DFT results

SrLaCo(1 0 0) slab [Cmcm, No. 63], 7.8 Å film by PBEsol+DMFT -> calculated E_gap 0.00 eV
In3N2As [P3m1, No. 156], As-site Ge (site 2 of 2), 1 in 6 by HSE (remark: doubtful) -> cell spin magnetic moment 0.000 μ_B, largest atomic spin magnetic moment 0.000 μ_B
YbAg2Si2 [I4/mmm, No. 139] by r²SCAN -> cell volume per atom 18.5 A^3/atom
MnCr2Se4 [P-1, No. 2], neutral Cr antisite on the Mn site, 28-atom cell, from the pure elements by r²SCAN (remark: doubtful: it includes the strain energy of another functional's geometry) -> E_f 0.40 eV
Hf3C2Sb [P63/mmc, No. 194] by r²SCAN -> cell parameter a 3.366 angstrom, lattice constant c 19.15 angstrom
Nb5Mo4(1 0 1) slab [I4/mmm, No. 139], 12.1 Å film by HSE -> electronic density of states near the Fermi level (within about 0.2 eV) 0.703 states/eV per atom
AgCu2Al4(1 0 0) slab [I4mm, No. 107], 4.1 Å film by HSE -> calculated E_gap 0.00 eV
Sr2Ca(1 1 0) slab [I4/mmm, No. 139], 11.6 Å film by PET-MAD-S 1.6 (machine-learned potential) -> surface energy γ 0.42 J m-2
ScInZnSe3(0 0 1) slab [P21/m, No. 11], 9.7 Å film by r²SCAN -> surface energy γ 0.41 J m-2
Ca2LaSe3 [P-3m1, No. 164], neutral interstitial Se, 24-atom cell, from the pure elements by r²SCAN -> E_f 1.06 eV
RaSr2F6 [I4/mmm], (100) surface, 4.2 Å film by r2SCAN+rVV10 -> ionisation energy 7.14 eV
Ru2RhAl3 [P4/mmm, No. 123], neutral Al-site vacancy (next to 4 Rh and 4 Ru), 24-atom cell, from the pure elements by MS-B86bl (remark: doubtful: it includes the strain energy of another functional's geometry) -> E_f 4.60 eV